DFT results

compound; system; theory; remark; shortest bond from adsorbate Mo to surface Ir [Å]; shortest bond from adsorbate C to surface Ir [Å]; largest change in Mo-C bond length on adsorption [Å]; largest change in C-O bond length on adsorption [Å]
Mo(CO)6/Ir(111), clean surface; adsorbed without dissociation, 0.98/nm²; r2SCAN+rVV10; at best metastable, as a reacted form is lower in r2SCAN+rVV10; 2.83; 1.91; 0.339; 0.032